DFT results

Q: What does r²SCAN give for an O atom (bonded to 2 In, 1 Ga and 1 Zn; 3.69 Å from the defect) at an O vacancy holding one H (charge +1; as H on metal; the missing O was bonded to 2 In and 1 Ga; nearest metals Ga at 1.8 Å, In at 2.2 Å, In at 3.0 Å, Ga at 3.7 Å and Ga at 3.7 Å) in InGaZnO4 (amorphous) (remark: not checked against measurements; a learned potential made the glass; without the cell's charged background, about 0.2 eV higher per unit of positive charge; with the core hole its sign may differ)?
A: The initial-state oxygen 1s core-electron binding energy minus its mean value in the film without defects is 0.48 eV and the initial-state oxygen 1s core-electron binding energy minus that of the same atom without the defect is 0.10 eV.

Task: estimate the ωB97M-V//r2SCAN+rVV10 result for an inhibitor layer of butanoic acid (bound by nPrCOOH + OH* → C4H7O2* + H2O) on non-crystalline HfO2 with 6.7 surface OH groups per square nanometer (surface cell area 1.19 nm²) (remark: r2SCAN+rVV10 missed its lab check on layers' densities and losses; one patch of a glass that a learned potential made).
Answer: reaction energy per molecule for raising the grafting density from 0 to 0.8 nm⁻² -0.62 eV, reaction energy per molecule for raising the grafting density from 0.8 to 1.7 nm⁻² -0.80 eV, reaction energy per molecule for raising the grafting density from 1.7 to 2.5 nm⁻² -1.07 eV, reaction energy per molecule for raising the grafting density from 2.5 to 3.3 nm⁻² -1.37 eV, reaction energy per molecule for raising the grafting density from 3.3 to 4.2 nm⁻² -0.35 eV and reaction energy per molecule for raising the grafting density from 4.2 to 5 nm⁻² -0.18 eV

Q: What does binary-encounter-Bethe (BEB) theory on Hartree-Fock orbitals with an ωB97M-V threshold give for gaseous SnCl2(OMe) (name: dichloro(methoxo)tin) (remark: not checked against measurements)?
A: The 10 eV total electron ionisation (EI) cross-section is 0.0690 Å², the 12 eV total electron ionisation (EI) cross-section is 0.263 Å², the 15 eV total electron ionisation (EI) cross-section is 1.58 Å², the 20 eV total electron ionisation (EI) cross-section is 4.69 Å², the 30 eV total electron ionisation (EI) cross-section is 9.11 Å² and the 50 eV total electron ionisation (EI) cross-section is 12.8 Å².

Task: estimate the r²SCAN result for the point defect Si(N) in anosovite-type tantalum(V) nitride (8f Wyckoff site, 4 Ta neighbours, mean distance 2.12 Å) (remark: this charge state isn't settled).
Answer: minimum Si–N interatomic distance in charge state +1 1.84 Å, silicon displacement from the lattice site in the +1 charge state 2.27 Å, minimum Si–N interatomic distance in charge state -1 1.83 Å and silicon displacement from the lattice site in the -1 charge state 2.26 Å

Q: What does PBE0-D3(BJ)//ωB97X-D3(BJ) give for gaseous AlMe3(OH2) (name: aquatrimethylaluminium) (remark: not checked against measurements)?
A: The first vertical ionization energy is 8.85 eV and the IP_ad is 7.91 eV.

Task: estimate the RPBE//rev-vdW-DF2 result for Al(acac)(CH3)2 adsorbed on Ru(0001) (acac: acetylacetonate) (remark: the same calculation in rev-vdW-DF2 missed its lab check; a pose with a barely broken bond is lower; some starts fell apart, so it may be short-lived).
Answer: E_ads (negative if bound) 0.41 eV and formation energy w.r.t. Al(s) + CH4(g) + H2O(g) + H2(g) 6.20 eV

Task: estimate the LAK + defect scattering theory result for Cl at the Al position in Al3Nb (I4/mmm) (Al site, Wyckoff position 4d, Al3Ti-type (D0_22)) (remark: not checked against measurements; only the initial slope, as a whole at.% may add far less; may not be converged with the cell's size).
Answer: orientationally averaged specific residual resistivity (dilute limit) 172 μΩ cm per at.%

Task: estimate the HSE06 on r2SCAN geometries result for an In atom (neighbours O at 2.08, 2.09, 2.13, 2.15 and 2.15 Å; nearest metal Zn at 2.88 Å; 4.83 Å from the defect) at an O vacancy (charge +1; the missing O was bonded to 1 In and 2 Zn; nearest metals Zn at 1.6 Å, Zn at 1.7 Å, Zn at 2.7 Å, In at 3.0 Å and In at 3.1 Å) in amorphous 1:1:4 indium-gallium-zinc oxide (remark: not checked against measurements; a learned potential made the glass; it may ionize in a larger cell; this method's Ga and In couplings were 30 to 70% too small in two measured radicals; the isotropic part lacks core polarization; this form is never the stable one in HSE06).
Answer: ¹¹⁵In Fermi contact hyperfine coupling 49.6 MHz, ¹¹⁵In hyperfine interaction along the principal axis of weakest coupling 48.7 MHz, ¹¹⁵In hyperfine coupling tensor principal component (intermediate in magnitude) 49.0 MHz and A_max(¹¹⁵In) (hyperfine principal value of largest magnitude) 51.2 MHz

Task: estimate the r2SCAN with HSE06 band edges + a polaron self-interaction correction result for the point defect Na(Al) in YAG (YAG) (lattice site of multiplicity 16 and Wyckoff letter a, bonded to 6 O, bond lengths averaging 1.92 Å) (remark: a lower state may be missing; a charge may not be stable; the host's gap may be too narrow; the carriers probably lie mostly on the host's atoms).
Answer: (-1/-2) CTL above the VBM 1.83 eV and (-1/-2) CTL below the CBM 4.42 eV

Q: What does r2SCAN+rVV10 give for wurtzite-structure AlN containing 4.17 at.% magnesium and 4.17 at.% germanium relative to total cations (stress-free, Al44Mg2Ge2N48 SQS supercell, one configuration) (remark: not checked against measurements)?
A: The lattice parameter a is 3.114 Å and the c-axis lattice parameter is 4.990 Å.

Q: What does r2SCAN+rVV10 give for Pd_5 cluster supported on a WSe2 monolayer (lowest-energy structure found, unreacted with the surface) (remark: this method missed its lab check; this method wrongly makes the bulk metal magnetic)?
A: The ΔE per atom relative to bulk metal is 1.76 eV.

Task: estimate the RPBE ΔSCF on r2SCAN+rVV10 geometries result for a surface Ni atom (bonded to 6 Al and 4 Ni, and to Si of the adsorbate; 0.1 Å below the adsorbate-free surface's top heavy atom) beside reacted SiBr4 (split into Br3Si (on Al and Ni) and Br (on Al and Ni)) on NiAl(110) (clean surface) (1.08 nm⁻² coverage) (remark: its lab check passed, but had no case like this; other products may be lower).
Answer: Ni 2p3/2 core-level binding energy (CLBE, Fermi-level reference, aligned to one measured peak) 853.45 eV and ΔEB(Ni 2p3/2) relative to the substrate line 0.58 eV

Q: What does LAK on r2SCAN geometries give for an O atom (bonded to 3 Ga; 3.53 Å from the defect) at interstitial H (charge -1; as a hydroxyl; nearest metals Ga at 2.4 Å, Ga at 2.7 Å, Ga at 2.8 Å, Ga at 2.9 Å and Ga at 3.1 Å) in Ga2O3 (amorphous) (remark: such values missed their lab check; a learned potential made the glass; metals trap two of the electrons, and in HSE06 such forms are almost never as stable as charge +1; the sign means little, as η is near 1)?
A: The ¹⁷O quadrupole coupling C_Q (eQV_zz/h) is -4.16 MHz.

Q: What does a mean-field microkinetic model on rev-vdW-DF2 (worse than guessing on published processes) give for thermal atomic layer deposition of molybdenum on Mo(321) from bis(cyclopentadienyl)molybdenum dihydride with HCOOH as the co-reactant (doses: 10 Pa for 2 s then 100 Pa for 10 s, with 5 s purges) (remark: this model missed its lab check; every site acts as a step edge in the model; the precursor already loosens a ligand as it lands; the model has no sink for the precursor's carbon, so any that stays limits growth; no sign that the precursor is stable; saturation is unsure, as dense layers rebuild the surface; rests on which adsorbates are assumed to crowd each other; the precursor may go on decomposing, so the real window may end far lower; the film may be impure)?
A: The atomic layer deposition window, upper temperature (scanned 50–400 °C) is 400 °C.

Task: estimate the r2SCAN+rVV10 with HSE06 band edges result for Ta on Al's site in AlSb (F-43m) (remark: spin-orbit coupling matters here, and is left out; less sure for a partly filled d or f shell).
Answer: (+1/0) CTL above the VBM 0.46 eV and (+1/0) CTL below the CBM 1.30 eV

Q: What does r²SCAN give for an O atom (neighbours Zn at 1.97 Å (which has 4 O), Ga at 2.02 Å (5 O), In at 2.13 Å (5 O), In at 2.17 Å (4 O); 3.69 Å from the defect) at an O vacancy (charge +1; the missing O was bonded to 2 In and 2 Zn; nearest metals In at 2.3 Å, In at 2.3 Å, Zn at 2.7 Å, Zn at 3.1 Å and In at 3.7 Å) in amorphous In-Ga-Zn oxide (In:Ga:Zn = 2:1:2) (remark: not checked against measurements; a learned potential made the glass; it may ionize in a larger cell; this form is never the stable one in HSE06)?
A: The ¹⁷O isotropic hfcc is -47.4 MHz, the smallest-magnitude principal value of the ¹⁷O hyperfine tensor is -42.0 MHz, the intermediate-magnitude principal value of the ¹⁷O hyperfine tensor is -42.2 MHz and the ¹⁷O hyperfine tensor eigenvalue of greatest magnitude is -57.9 MHz.

Task: estimate the r2SCAN+rVV10 result for pyridine adsorbed on Si(100)-(2×1), with one OH and one H on each dimer, and every OH on the same side of the row (molecular adsorbate, areal density 0.85 nm⁻²) (remark: not checked against measurements).
Answer: adsorption energy E_ads (negative = exothermic) -0.70 eV

Q: What does transition-state theory on ωB97M-V//r2SCAN+rVV10 give for the reaction O-H* + HfCl4 → O-HfCl3* + HCl at a full inhibitor layer of trimethoxy(propyl)silane (bound by Si(nPr)(OMe)3 + H* → SiC5H13O2* + CH4O; 2.3 per nm²), less one molecule per cell, on hydroxylated monoclinic ZrO2(-111) with 4.5 bridging OH nm⁻² (10 Pa gas pressure, 1.33 nm² cell) (remark: not checked against measurements; no saddle was found; the products lie above the transition state; with estimated vibrations)?
A: The lg(r_net / s⁻¹) per site, competing pathways excluded, T = 150 °C is 1.0, the lg(r_net / s⁻¹) per site, competing pathways excluded, T = 250 °C is 3.6 and the lg(r_net / s⁻¹) per site, competing pathways excluded, T = 350 °C is 4.1.

Task: estimate the r2SCAN with semicore states result for an O atom (bonded to 1 Ga and 2 Zn at 1.83 to 1.95 Å) in amorphous 2:1:3 indium-gallium-zinc oxide (defect-free quenched configuration #1) (remark: such values missed their lab check; a learned potential made the glass).
Answer: ¹⁷O quadrupole coupling C_Q (eQV_zz/h) 3.70 MHz

Task: estimate the PBEsol on rescaled r2SCAN geometries result for a suspended (001)-oriented film, 1.77 nm in thickness, of NbAs (niobium arsenide) (I41md) (asymmetric slab of 12 atomic layers, ordered N adlayer (8.3 atoms/nm²) on the Nb-terminated top surface, 300 K, transport along the lower-conductivity in-plane <100> direction) (remark: not checked against measurements).
Answer: width-normalized ballistic conductance at ΔEF = -0.2 eV 9.28 G₀/nm, width-normalized ballistic conductance at ΔEF = -0.1 eV 8.44 G₀/nm, width-normalized ballistic conductance at ΔEF = +0.1 eV 5.28 G₀/nm and width-normalized ballistic conductance at ΔEF = +0.2 eV 3.97 G₀/nm

Q: What does r²SCAN give for ZnO:Zr (P6_3mc, N_Zr = 8.8×10²⁰ cm⁻³, substitutional on 2.08% of the Zn sublattice) (periodic arrangement of neutral dopant atoms, cell size and shape as in the undoped r2SCAN bulk) (remark: the same calculation in HSE06 missed its lab check)?
A: The relative change in optical effective mass due to spin-orbit coupling for the undoped host with rigid bands at the same electron density is 0.0 %.

Task: estimate the LAK on r2SCAN geometries result for an O atom (bonded to 1 In, 1 Ga and 1 Zn at 1.81 to 2.05 Å) in amorphous 4:2:3 indium-gallium-zinc oxide (defect-free quenched configuration #6) (remark: such values missed their lab check; a learned potential made the glass).
Answer: ¹⁷O quadrupole coupling C_Q (eQV_zz/h) 4.58 MHz

Q: What does RPBE on rescaled r2SCAN geometries give for H at a vacancy trap on the B sublattice of TiB2 (titanium diboride) (P6/mmm) (remark: not checked against measurements)?
A: The common logarithm of the vacancy content per matrix atom that puts half of the H in H–vacancy complexes at 100 °C is -23.8, the common logarithm of the vacancy content per matrix atom that puts half of the H in H–vacancy complexes at 400 °C is -13.6 and the common logarithm of the vacancy content per matrix atom that puts half of the H in H–vacancy complexes at 800 °C is -8.9.

Q: What does PBEsol give for the Mo adatom on Al/Mo-terminated A15 Mo3Al(100) (ideal cut, lowest-energy termination) (remark: the same calculation in r2SCAN missed its lab check on pure metals' adatoms; a lower path may exist; this ideal face wouldn't be stable in equilibrium)?
A: The diffusion barrier along the faster of two orthogonal surface directions is 2.18 eV, the activation energy of diffusion, formation plus migration (along the faster of two perpendicular surface axes, stoichiometric crystal at 300 °C) is 2.91 eV, the migration energy barrier ΔEm for the slower of two perpendicular axes in the surface plane is 2.35 eV and the activation energy of diffusion, formation plus migration (along the slower of two perpendicular surface axes, stoichiometric crystal at 300 °C) is 3.08 eV.